zinc-blende InP [F-43m], Cd on In's site next to a vacancy of P, charge 0, atom: Cd with 3 P at 2.49 Å, part of the defect
functional: r2SCAN
remark: the vacancy's electrons may be shared out unevenly
ground-state q_Bader(Cd): 0.54 e

TiAlN2 [No. 141], added Cd atom, an ordered alloy, having taken the site of one Ti, which it pushed off
functional: r2SCAN
Bader charge on Cd: 0.90 e
local magnetic moment on Cd: 0 μ_B
relaxation volume: 28.8 Å3
minimum Cd-N distance: 2.07 angstrom
minimum Cd-Al distance: 2.25 angstrom
minimum Cd-Ti distance: 2.65 angstrom

zinc-blende cadmium(II) telluride, Te-site vacancy neighboring Cd-site In, charge -1
functional: r2SCAN
remark: the vacancy's electrons may be shared out unevenly
average Bader charge of 4 Cd atoms 4.9 Å from the defect center: 0.59 e
atoms-in-molecules (AIM) charge of one tellurium atom 5.5 Å from the defect's center: -0.60 e

VN [P-6m2], added Cd atom, having taken the site of one V, which it pushed off
functional: r2SCAN
remark: a structure wasn't relaxed in its final electronic state
Bader charge on Cd: 0.62 e
local magnetic moment on Cd: 0 μ_B
relaxation volume: 28.1 Å3
minimum Cd-N distance: 2.07 angstrom
minimum Cd-V distance: 2.17 angstrom